Computed values

| compound | symmetry | case | functional | remark | result |
|---|---|---|---|---|---|
| β-Si3N4 | P63/m | Bi on Si's site, charge 0, spin 1/2, about Cs symmetry | DD-PBE0 on HSE06 geometries | this charge is never the stable one | net unpaired spin on all bismuth atoms combined 0.21 electrons; net unpaired spin on all nitrogen atoms combined 0.75 electrons; net unpaired spin on all silicon atoms combined 0.04 electrons |
| orthorhombic Si2N2O | Cmc2_1, No. 36 | substitutional bismuth impurity at the silicon site (Bi_Si), charge state 0, total spin 1/2, approximate point group C1 | DD-PBE0 on HSE06 geometries | - | net unpaired spin on all bismuth atoms combined 0.22 electrons; net unpaired spin on all nitrogen atoms combined 0.45 electrons; net unpaired spin on all oxygen atoms combined 0.31 electrons; net unpaired spin on all silicon atoms combined 0.01 electrons |